1. orthorhombic ordered NaBiSe1.5S0.5 (Imm2): PBE+D3 (remark: doubtful: it includes the strain energy of another functional's geometry) mixing enthalpy with respect to I41/amd NaBiS2 and I41/amd NaBiSe2 8.148 meV atom⁻¹